Simulation summary

the gas-phase dissociation MoCl3(OtBu) → MoCl3 + OtBu | B2GP-PLYP-D3(BJ)//ωB97X-D3(BJ) (remark: not checked against measurements) | bond dissociation energy at 0 K: 3.72 eV
zinc blende AlAs (space group F4̄3m), C incorporated on the Al sublattice, charge state -1, free-carrier scattering neglected, defect concentration 1 × 10²⁰ cm⁻³ | PBEsol (partly with r2SCAN force constants) + T-matrix and Boltzmann transport (remark: the same calculation in r2SCAN missed its lab check on dopants that give free carriers; from a small supercell, whose images affect the defect strongly) | lattice thermal conductivity at 300 K (with only the defect's mass change): 66.6 W/(m K)